Computed values

rev-vdW-DF2 run on SiI2N(C(CH3)(NCH(CH3)2))(CH(CH3)2) adsorbed on the mixed Co/Si termination of CoSi(100) (remark: some starts fell apart, so it may be short-lived) finished: minimum bond length from adsorbed-species nitrogen to surface cobalt = 1.99 Å, minimum bond length from adsorbed-species nitrogen to surface silicon = 2.17 Å, minimum bond length from adsorbed-species silicon to surface cobalt = 2.15 Å, shortest Si_ads–Si_surf distance = 2.72 Å, minimum bond length from adsorbed-species iodine to surface cobalt = 2.60 Å, maximum C-C bond length within the adsorbate = 1.53 Å